According to GFN1-xTB (tight binding), Sn₄SiGe₅ (space group #44) has a ΔH_mix relative to Sn₂Si₃ (Imm2) and Sn₂Ge₃ (Imm2) of -47.26 meV per atom.